At the r2SCAN level, C on Ge's site next to interstitial F in diamond-cubic Ge in Fd-3m (at the measured lattice, charge +1, Cs symmetry, local vibrational mode: the 2nd highest of 4) shows a fraction of the mode's kinetic energy localized on the defect's C atom of 0.84, a fraction of the mode's kinetic energy localized on the defect's F atom of 0.09, a kinetic energy fraction of the mode localized on a Ge neighbor at 1.87 Å from the defect F of 0.02, a kinetic energy fraction of the mode localized on a Ge neighbor at 2.08 Å from the defect C of 0.02 and a displacement angle θ relative to ⟨100⟩ (defect C) of 14 °.

According to r2SCAN, a pair made of a molybdenum-on-tungsten substitution and a hydrogen interstitial in tungstenite (tungsten disulfide) in No. 194 (2H polytype, at the measured lattice, charge -1, Cs symmetry, local vibrational mode: the 4th highest of 4, mostly of atoms other than the defect's H, in a phonon gap) has a fraction of the mode's kinetic energy on one S atom 1.45 Å from the defect H atom of 0.74 and a fraction of the mode's kinetic energy localized on the defect's H atom of 0.03.

At the r2SCAN level, Cd on In's site next to P on In's site in zinc-blende InP in F-43m (charge +1, Cs symmetry, local vibrational mode: the 2nd highest of 9 found about its light atoms) (remark: further local modes may be missing) shows a fraction of the mode's kinetic energy localized on the defect's P atom of 0.59, a highest proportion of the mode's vibrational kinetic energy localised on any one of the 3 P neighbours 2.27 Å from the P of the defect of 0.15, a fraction of the mode's kinetic energy on one P atom 2.27 Å from the defect P (2nd largest among 3 such atoms) of 0.09, a mode kinetic energy fraction on the 3rd largest contributor of the 3 P neighbours 2.27 Å from the defect's P of 0.07, a fractional contribution to the mode kinetic energy from one P neighbor 2.23 Å from the defect's P of 0.03 and a displacement angle θ relative to ⟨110⟩ (defect P) of 26 °.

At the r2SCAN level, a pair made of a germanium-on-gallium substitution and the oxygen self-interstitial in monoclinic gallium oxide (charge +1, at a 6-fold site of Ga and a 3-fold site of O, C1 symmetry, local vibrational mode: the only one, mainly a stretch of O-O) shows a fraction of the mode's kinetic energy localized on the defect's O atom of 0.54 and a fraction of the mode's kinetic energy on one O atom 1.43 Å from the defect O atom of 0.45.

According to r2SCAN, C on Si's site next to interstitial H in 3C-SiC in F-43m (3C polytype, charge 0, C3v symmetry, local vibrational mode: the 3rd highest of 5, mostly of atoms other than the defect's H and C, degenerate, in a phonon gap) has a normalised kinetic energy distribution (KED) weight of the C atom contributing more to the mode out of 2 nearby of 0.16, a highest proportion of the mode's vibrational kinetic energy localised on any one of the 3 C neighbours 1.58 Å from the C of the defect of 0.14, a fraction of the mode's kinetic energy on one C atom 1.58 Å from the defect C (2nd largest among 3 such atoms) of 0.10, a mode kinetic energy fraction on the 3rd largest contributor of the 3 C neighbours 1.58 Å from the defect's C of 0.08 and a fraction of the mode's kinetic energy on a nearby C atom (smaller contribution of 2 such atoms) of 0.07.

At the r2SCAN level, a pair made of an arsenic vacancy and a hydrogen interstitial in zincblende gallium arsenide (charge 0, Cs symmetry, local vibrational mode: the 3rd highest of 3, a bend or wag of H across its bond to Ga) (remark: the cell may be too small) shows a fraction of the mode's kinetic energy localized on the defect's H atom of 0.96 and a displacement angle θ relative to ⟨111⟩ (defect H) of 27 °.

According to r2SCAN, a pair made of an yttrium-on-aluminum substitution and the nitrogen self-interstitial in w-aluminum nitride (charge +3, C1 symmetry, local vibrational mode: the highest of 2, mainly a stretch of N-N) (remark: the structure may be metastable in r2SCAN) has a fraction of the mode's kinetic energy localized on the defect's N atom of 0.53, a fraction of the mode's kinetic energy on one N atom 1.25 Å from the defect N atom of 0.46 and a tilt of the defect N atom's oscillation direction away from the c-axis of 80 °.

At the r2SCAN level, a pair made of a hydrogen interstitial and a hydrogen interstitial in hafnium oxide in No. 29 (charge -2, C1 symmetry, local vibrational mode: the 5th highest of 6, shared by the defect's H and H) shows a fractional contribution to the mode's kinetic energy from the defect hydrogen atom whose nearest hafnium neighbour is further away of 0.72 and a fractional contribution to the mode's kinetic energy from the defect hydrogen atom whose nearest hafnium neighbour is closer of 0.24.

According to r2SCAN, Mo on In's site next to interstitial O in bixbyite In2O3 in Ia-3 (charge +1, C1 symmetry, local vibrational mode: the 5th highest of 6, mostly of atoms other than the defect's O) (remark: may lie within the host's longitudinal optical band) has a fraction of the mode's kinetic energy on one O atom 2.50 Å from the defect O atom of 0.24, a squared amplitude of the normalized mass-weighted eigenvector on an O atom close to the defect of 0.20, a fraction of the mode's kinetic energy on one O atom 2.31 Å from the defect O atom of 0.07, a fraction of the mode's kinetic energy localized on the defect's O atom of 0.07 and a fraction of the mode's kinetic energy on one O atom 2.58 Å from the defect O atom of 0.02.

At the r2SCAN level, a pair made of an aluminum-on-zinc substitution and a nitrogen-on-selenium substitution in zincblende zinc selenide in No. 216 (charge 0, C3v symmetry, local vibrational mode: the 2nd highest of 4, 2-fold degenerate) shows a fraction of the mode's kinetic energy localized on the defect's N atom of 0.92 and a fraction of the mode's kinetic energy localized on the defect's Al atom of 0.02.

At the r2SCAN level, a pair made of a phosphorus-on-silicon substitution and a hydrogen interstitial in zirconium silicate in No. 141 (charge -2, C1 symmetry, local vibrational mode: the 2nd highest of 2, a bend or wag of H across its bond to P) (remark: the structure may be metastable in r2SCAN) shows a fraction of the mode's kinetic energy localized on the defect's H atom of 0.95 and a tilt of the defect H atom's oscillation direction away from the c-axis of 37 °.

At the r2SCAN level, a pair made of an aluminum-on-lanthanum substitution and a hydrogen interstitial in hexagonal lanthanum oxide (charge +1, C1 but nearly Cs symmetry, local vibrational mode: the 4th highest of 7) shows a fraction of the mode's kinetic energy localized on the defect's Al atom of 0.40, a fraction of the mode's kinetic energy on one O atom 1.79 Å from the defect Al atom of 0.25, a fraction of the mode's kinetic energy on one O atom 1.80 Å from the defect Al atom of 0.19, a fraction of the mode's kinetic energy localized on the defect's H atom of 0.10 and a tilt of the defect Al atom's oscillation direction away from the c-axis of 82 °.

According to r2SCAN, a pair made of a nitrogen-on-oxygen substitution and an oxygen vacancy in wurtzite zinc oxide (charge +1, Cs symmetry, local vibrational mode: the 2nd highest of 3 found about its light atoms) (remark: may lie within the host's longitudinal optical band) has a fraction of the mode's kinetic energy localized on the defect's N atom of 0.76, a higher of the kinetic energy distribution (KED) fractions for the 2 zinc atoms 1.93 Å from the defect's nitrogen of 0.04, a kinetic energy fraction of the mode localized on the smaller contributor of the 2 Zn neighbors at 1.93 Å from the defect N of 0.03 and a tilt of the defect N atom's oscillation direction away from the c-axis of 89 °.

According to r2SCAN, a pair made of a silicon-on-hafnium antisite and a silicon-on-hafnium antisite in zircon-type hafnium silicate (charge +3, C1 symmetry, local vibrational mode: the 3rd highest of 4 found about its light atoms, in a phonon gap) (remark: further local modes may be missing) has a modal KE fraction on the other defect Si of 0.17, a kinetic energy distribution (KED) fraction for the more strongly contributing of 2 O atoms located 1.68 Å from the defect Si of 0.14, a kinetic energy distribution (KED) fraction for the more strongly contributing of 2 O atoms located 1.60 Å from the defect Si of 0.05, a squared amplitude of the normalized mass-weighted eigenvector on an O atom close to the defect of 0.05, a squared amplitude of the normalized mass-weighted eigenvector on a Si atom close to the defect of 0.04 and a fraction of the mode's kinetic energy on an O atom 1.60 Å from the defect's Si (smaller fraction of 2 such atoms) of 0.03.

At the r2SCAN level, a pair made of a phosphorus-on-germanium substitution and an antimony-on-silicon substitution in zincblende Si₀.₅Ge₀.₅ in No. 216 (an ordered alloy, charge 0, C3v symmetry, local vibrational mode: the only one, 2-fold degenerate) shows a fraction of the mode's kinetic energy localized on the defect's P atom of 0.47, a higher of the kinetic energy distribution (KED) fractions for the 2 silicon atoms 2.26 Å from the defect's phosphorus of 0.17, a kinetic energy fraction of the mode localized on the smaller contributor of the 2 Si neighbors at 2.26 Å from the defect P of 0.17 and a kinetic energy fraction of the mode localized on a Si neighbor at 2.27 Å from the defect P of 0.17.

At the r2SCAN level, a nitrogen-on-oxygen substitution in rhombohedral perovskite lanthanum aluminate (charge +3, C1 symmetry, local vibrational mode: the 3rd highest of 3 found about its light atoms) (remark: may lie within the host's longitudinal optical band) shows a fraction of the mode's kinetic energy localized on the defect's N atom of 0.31, a fraction of the mode's kinetic energy on one O atom 1.46 Å from the defect N atom of 0.14, a fraction of the mode's kinetic energy on one Al atom 1.83 Å from the defect N atom of 0.09, a squared amplitude of the normalized mass-weighted eigenvector on an O atom close to the defect of 0.04 and a tilt of the defect N atom's oscillation direction away from the c-axis of 54 °.

According to r2SCAN, Mn on Ga's site next to S on N's site in wurtzite GaN in P63mc (charge +1, Cs symmetry, local vibrational mode: the 2nd highest of 3, in a phonon gap) has a fraction of the mode's kinetic energy localized on the defect's S atom of 0.75, a kinetic energy fraction of the mode localized on a Ga neighbor at 2.25 Å from the defect S of 0.07, a higher of the kinetic energy distribution (KED) fractions for the 2 gallium atoms 2.24 Å from the defect's sulfur of 0.07, a kinetic energy fraction of the mode localized on the smaller contributor of the 2 Ga neighbors at 2.24 Å from the defect S of 0.06 and a tilt of the defect S atom's oscillation direction away from the c-axis of 67 °.

At the r2SCAN level, a pair made of a beryllium-on-gallium substitution and a hydrogen interstitial in CuAu-I ordered In₀.₅Ga₀.₅As in No. 115 (In and Ga in alternate (001) planes (the real alloy is mostly random), charge 0, Cs symmetry, local vibrational mode: the 4th highest of 6, a bend or wag of H across its bonds to As and Be) (remark: the cell may be too small) shows a fraction of the mode's kinetic energy localized on the defect's H atom of 0.87, a fraction of the mode's kinetic energy localized on the defect's Be atom of 0.09, a fraction of the mode's kinetic energy on one As atom 1.53 Å from the defect H atom of 0.02 and a tilt of the defect H atom's oscillation direction away from the c-axis of 39 °.

According to r2SCAN, interstitial H in cubic BAs in F-43m (charge 0, C3v symmetry, local vibrational mode: the highest of 4, mainly a stretch of B-H) has a fraction of the mode's kinetic energy localized on the defect's H atom of 0.95, a kinetic energy fraction of the mode localized on a B neighbor at 1.21 Å from the defect H of 0.05 and a displacement angle θ relative to ⟨111⟩ (defect H) of 0 °.

At the r2SCAN level, a pair made of a silicon-on-gallium substitution and a gallium vacancy in zincblende gallium phosphide in No. 216 (charge -2, Cs symmetry, local vibrational mode: the 3rd highest of 4) shows a fraction of the mode's kinetic energy localized on the defect's Si atom of 0.52, a higher of the kinetic energy distribution (KED) fractions for the 2 phosphorus atoms 2.31 Å from the defect's silicon of 0.19, a kinetic energy fraction of the mode localized on the smaller contributor of the 2 P neighbors at 2.31 Å from the defect Si of 0.18, a kinetic energy fraction of the mode localized on a P neighbor at 2.23 Å from the defect Si of 0.03 and a displacement angle θ relative to ⟨110⟩ (defect Si) of 1 °.

At the r2SCAN level, a pair made of a substitutional arsenic impurity and the carbon self-interstitial in cubic diamond (carbon) (charge -1, Cs symmetry, local vibrational mode: the 5th highest of 5 found about its light atoms, mostly of atoms other than the defect's C) (remark: the defect has a further local mode, which wasn't calculated) shows a normalised kinetic energy distribution (KED) weight of the C atom contributing 3rd most to the mode out of 3 nearby of 0.03.

At the r2SCAN level, a pair made of a calcium-on-zirconium substitution and a nitrogen-on-oxygen substitution in monoclinic zirconia (charge +3, at a 3-fold site of O, C1 symmetry, local vibrational mode: the 2nd highest of 3, mainly a stretch of O-N) (remark: the structure may be metastable in r2SCAN) shows a fraction of the mode's kinetic energy localized on the defect's N atom of 0.63 and a fraction of the mode's kinetic energy on one O atom 1.28 Å from the defect N atom of 0.35.

At the r2SCAN level, a pair made of an oxygen-on-arsenic substitution and a hydrogen interstitial in zincblende aluminum arsenide in No. 216 (charge +2, Cs symmetry, local vibrational mode: the 7th highest of 7, in a phonon gap) shows a kinetic energy distribution (KED) fraction for the more strongly contributing of 2 Al atoms located 1.93 Å from the defect O of 0.18, a fraction of the mode's kinetic energy on an Al atom 1.93 Å from the defect's O (smaller fraction of 2 such atoms) of 0.16, a fraction of the mode's kinetic energy localized on the defect's O atom of 0.12, a fraction of the mode's kinetic energy on a nearby As atom (largest contribution among 4 such atoms) of 0.11, a modal KE fraction (nearby As, 2nd highest value of 4) of 0.11 and a normalised kinetic energy distribution (KED) weight of the As atom contributing 3rd most to the mode out of 4 nearby of 0.05.

According to r2SCAN, Al on Si's site next to a vacancy of N in beta-Si3N4 in P63/m (charge -1, Cs symmetry, local vibrational mode: the highest of 2, mostly of atoms other than the defect's Al, in a phonon gap) has a kinetic energy distribution (KED) fraction for the more strongly contributing of 2 N atoms located 1.88 Å from the defect Al of 0.34, a fraction of the mode's kinetic energy on one N atom 1.90 Å from the defect Al atom of 0.22, a normalised kinetic energy distribution (KED) weight of the Si atom contributing more to the mode out of 2 nearby of 0.07, a fraction of the mode's kinetic energy on a nearby Si atom (smaller contribution of 2 such atoms) of 0.07, a fraction of the mode's kinetic energy localized on the defect's Al atom of 0.03 and a fraction of the mode's kinetic energy on an N atom 1.88 Å from the defect's Al (smaller fraction of 2 such atoms) of 0.02.